Computed values

RPA@PBEsol//r2SCAN+rVV10 gives atomic F adsorbed on W(110), with half a layer of O in threefold hollows (2×1) (0.88/nm² coverage) (remark: not checked against measurements) an adsorption energy, negative when adsorption is favourable of -4.14 eV.

rev-vdW-DF2 gives an ordered monolayer of the alcohol C18H38O (R-OH → RO* + ½ H2, R = octadecyl) on clean Mo(110) single-crystal surface (3.58 × 10¹⁴ molecules/cm², 1 per cell) (remark: this kind of calculation missed its lab check) a molecular layer thickness, taken as the vertical distance from the uncoated surface's top atom to the layer's top atom, H not counted of 16.1 Å.

HSE06 (relaxed in HSE06) predicts that the F_O defect in a-In-Ga-Zn-O with a cation ratio of In:Ga:Zn = 4:1:1 (remark: a learned potential made the glass; not checked against measurements; some sites trap no further electrons; some of its traps are shallow in r2SCAN, and may ionise in a larger cell) has a σ of ε(+1/-1) over sites of 0.36 eV.

LDA predicts that wurtzite GaN with Sc on 25% of the cation sites ((0001) film at -3% biaxial strain, one quasi-random Ga36Sc12N48 cell, uniform polarization reversal through the layered hexagonal structure) (remark: the same calculation in r2SCAN+rVV10 missed its lab check; real films switch at far lower fields) has an intrinsic coercive field from the maximum slope of the switching path, forward of 46.0 MV/cm and an intrinsic switching field from the maximum slope of the energy path, backward of 47.8 MV/cm.

HSE06 ΔSCF on r2SCAN+rVV10 geometries predicts that a surface Ga atom (bonded to 5 O and F; 2.9 Å below the surface's top heavy atom; one of 4 alike) of fluorinated β-Ga2O3(010), with 2.9 terminal F and 8.7 bridging F per nm² (remark: its lab check passed, but had no case like this; the surface is metastable, as it has a lower form) has a ΔE$_B$(Ga 2p3/2) relative to the substrate line of 0.08 eV.

r2SCAN+rVV10//rev-vdW-DF2 gives cyclo[CCCCHCH] adsorbed on Ru(10-15) (remark: the same calculation in rev-vdW-DF2 missed its lab check) an E$_f$ (vs. CH$_4$(g), H$_2$(g)) of 6.03 eV.

r2SCAN predicts that Si at the Σ9 (221)[1-10] symmetric tilt grain boundary in fcc Cu (one solute atom per 0.77 nm²) (remark: not checked against measurements) has a free surface segregation energy E$_{seg}$ (bulk Cu substitutional reference, most stable site on either fracture surface, exothermic negative) of -0.42 eV.

BEEF-vdW on rescaled rev-vdW-DF2 geometries gives a single Sb_Si defect 6.1 Å beneath the Si-terminated CoSi$_2$(111) surface (remark: the same calculation in rev-vdW-DF2 missed its lab check on pure metals; the thin clean slab is slightly more stable with its upper planes slid) a substitutional impurity formation energy (μ_Sb set by gaseous SbH$_3$ minus 3/2 H$_2$, μ_Si by bulk solid Si) of 0.39 eV.